DFT results

compound	space group	case	theory	remark	result
CsCl-type TaW	-	(110) facet, 9.2 Å film	DFT (PBE)	-	surface energy 2.86 J/m²
ZrSi2-type HfSi₂	-	(001) facet, 9.1 Å film	DFT (PBE)	doubtful: it includes the strain energy of another functional's geometry	surface energy 1.48 J/m²
FePtPd2Ni4	Pmm2	neutral Ni vacancy (site 4 of 4), under -0.5% of biaxial strain in the (010) plane ({100} on the underlying tetragonal axes), 32-atom cell, from the pure elements	DFT (r2SCAN)	doubtful: it includes the strain energy of another functional's geometry	formation energy 1.32 eV
orthorhombic TiSi	Cmmm, #65	(100) facet, 10.9 Å film	DFT (PBEsol)	-	density of states within about 0.2 eV of the Fermi level 0.638 states/eV per atom